Q: What does PBE give for NbYbO$_4$ (C2/c)?
A: The largest atomic moment is 0.83 μB, the magnetisation is 0.16 T, the size of the spin polarisation at Fermi level is 100 % and the lead of parallel spins over the best other order is 2 meV per magnetic atom.